According to PET-OMat-S+D3(BJ) (machine-learned potential), Al2PAs (space group Pmn21) has a G_Hill of 42.49 GPa, an isotropic Young's modulus in the Voigt–Reuss–Hill (VRH) scheme of 108.5 GPa, a Poisson's ratio (Hill) of 0.276, an empirical-model Hv of 6.416 GPa, a polycrystalline longitudinal sound velocity of 6.665 km/s and a polycrystalline transverse sound velocity of 3.706 km/s.
At the LDA level, Sn2Ge2SeS2Te (space group Pm) ([001] axis strained uniaxially by -0.8%) shows a me* of 0.44 m_e.
According to PBEsol, Cd2SeTe (space group R3m) (+3% biaxial strain in the (0001) plane, other dimensions held) has an average nearest-neighbour interatomic distance of 2.729 Å, a smallest first-neighbour distance of tellurium of 2.827 Å and a maximum first-shell bond length around tellurium of 2.848 Å.
At the PET-OMat-S (machine-learned potential) level, MgCoO3 (space group Pm-3m) (remark: without LO-TO splitting) shows an ω_max(Γ) of 622 cm⁻¹.